Calculated properties

crystal  case  theory  remark  s-channel spin population in the atom's projector augmented-wave sphere [electrons]  p-electron spin moment of the atom within its PAW sphere [electrons]  d-orbital spin population in the atom's PAW sphere [electrons]
low-density amorphous structure of InGaZnO4 at 4.75 grams per cubic centimetre  Ga atom (neighbours O at 1.81, 1.82 and 1.91 Å; nearest metal In at 3.10 Å; 1.69 Å from the defect) with the most spin in its sphere at an O vacancy (charge +1; the missing O was bonded to 2 In and 1 Ga; nearest metals Ga at 1.7 Å, In at 2.0 Å, In at 2.3 Å, Ga at 3.3 Å and Zn at 3.8 Å)  r2SCAN  a learned potential made the glass; this form is never the stable one in HSE06  0.048  0.058  0.011